Computed values

With r2SCAN+rVV10, we obtain for a free-standing rutile (P42/mnm) SnO<sub>2</sub>(110) slab with 6 cation layers ((2×1) surface supercell, unpassivated, 2 In_Sn + 1 V_O per 43 Å², dopants in the top cation layer) (remark: this method missed its lab check) an In segregation energy relative to the film center, negative when favorable of -1.190 eV per In.